First-principles data

HSE predicts that B1 magnesium monosulfide (210) (terminated by half a plane of MgS, with MgS beneath, from the bulk band edges) has an electron affinity (EA) of 2.26 eV.
r2SCAN+U predicts that double perovskite Sr2CrTaO6 (100) (CrTaO4-terminated, with Sr2O2 beneath, from the bulk band edges) has an electron affinity (EA) of 2.55 eV.
r2SCAN+rVV10 predicts that Ag2ZrTe3 (40-1) in C2/m, No. 12 (Te-terminated, with half a plane of Ag and Te beneath, from the bulk band edges) has an electron affinity (EA) of 4.41 eV.
r²SCAN predicts that CaN (31-1) in C2/m, No. 12 (Ca-terminated, with CaN2 beneath, from the bulk band edges) has an electron affinity (EA) of 2.03 eV.
r2SCAN+U predicts that SrCaCrF7 (100) in Pnma, No. 62 (F-terminated, with CaF4 beneath, from the bulk band edges) has an electron affinity (EA) of 2.72 eV.
HSE predicts that the (1-10) surface of C8H18Cu3N12O6S2 in P-1 (ending in H (out of HN) over half a plane of H, N (out of HN) and H, from the bulk band edges) has an electron affinity (EA) of 3.33 eV.
r²SCAN gives the (112) surface of Al2S3 in I41/amd (ending in half a plane of AlS2 over AlS2 and S, from the bulk band edges) an electron affinity (EA) of 4.42 eV.
HSE predicts that the (110) surface of CuGaTeSe in I212121 (ending in CuGaTe2 over CuGaSe2, from the bulk band edges) has an electron affinity (EA) of 4.11 eV.